Calculated properties

Mg2Cd3ZnO6 in P2/m
functional: revTPSS
remark: doubtful: it includes the strain energy of another functional's geometry
formation energy: -1.55 eV per atom

CoNi12Au3 in No. 123
functional: HSE06
remark: doubtful: the cell isn't fully relaxed
formation energy: -0.03 eV per atom

spinel CuCr2S4, initial symmetry I41/amd
functional: PBEsol
formation energy: -0.66 eV per atom

PtO in No. 84
functional: MACE-MPA-0 (machine-learned potential)
formation energy: -0.32 eV per atom
lab value: PtO (P42/mmc): formation enthalpy = -71.18 kJ/mol (298 K)

Cd2SiO4 in No. 139
functional: MACE-MPA-0 (machine-learned potential)
formation energy: -1.71 eV per atom

Pt2AgCu4 in No. 160
functional: PBEsol
formation energy: -0.04 eV per atom

HfAg3 in P4/nmm
functional: r2SCAN
formation energy: -0.02 eV per atom

Au2Cu4Sn3 in No. 12
functional: PBEsol
formation energy: -0.04 eV per atom